DFT results

crystal & case & functional & remark & d(N–N) [Å] & harmonic wavenumber of the highest localised defect vibration (host immobilised) [cm⁻¹] & ⟨q$_{Bader}$⟩ of those N atoms [e] \\
\hline
N$_2$ interstitial in amorphous In-Ga oxide with a cation ratio of In:Ga = 3:1 & charge 0, as an N2 molecule, with N bonded to In at 2.40 Å, and N bonded to no metal & r2SCAN & a learned potential made the glass & 1.092 & 2402 & -0.04 \\
interstitial N$_2$ molecule in amorphous In-Ga-Zn oxide (In:Ga:Zn = 2:2:1) & charge 0, as an N2 molecule, with N bonded to In at 2.61 Å, and N bonded to no metal & r2SCAN & a learned potential made the glass & 1.097 & 2349 & -0.06 \\